Calculated properties

With LAK on r²SCAN geometries, we obtain for an O atom (bonded to 1 Ga and 2 Zn; 2.88 Å from the defect) at an O vacancy holding two H (charge +2; as one H on metal and a hydroxyl; the missing O was bonded to 2 In and 2 Zn; nearest metals Zn at 1.9 Å, In at 2.2 Å, In at 2.5 Å, Zn at 2.6 Å and Ga at 3.3 Å) in a-In–Ga–Zn–O with cation ratio In:Ga:Zn = 1:1:2 (remark: such values missed their lab check; a learned potential made the glass) a ¹⁷O NMR quadrupolar coupling parameter C_Q of 3.91 MHz.
With r²SCAN ΔSCF on r²SCAN+rVV10 geometries, we obtain for a C atom (in CO; bonded to O, and to O of the surface) of reacted Cr(CO)6 (split into C4CrO4 (on Ir), CO2 (with O from the slab, with no bond to the surface) and CO (on Ir)) on Ir(111) with one fcc-bound O atom per four top-layer Ir atoms (2×2 periodicity) (coverage 0.98 per nm²) (remark: not checked against measurements; other products may be lower) a C 1s CLS with the bare substrate's work function added, vs. gaseous Cr(CO)₆ (C site bonded to O and Cr) of 1.27 eV, an initial-state part of the C 1s shift (relative to C bonded to O and Cr in gaseous Cr(CO)6, after adding the adsorbate-free surface's work function) of 1.87 eV and a final-state (screening) part of the C 1s shift (relative to C bonded to O and Cr in gaseous Cr(CO)6, after adding the adsorbate-free surface's work function) of -0.60 eV.